CsSn2I5 [I4/mcm] / r2SCAN+rVV10 / density: 5.15 g/cm³ / energy above competing phases: 6 meV/atom / cohesive energy: 2.73 eV/atom